PBEsol run on NbW2Re (P4mm) (remark: doubtful) finished: average Fermi velocity = 4.546 10⁵ m/s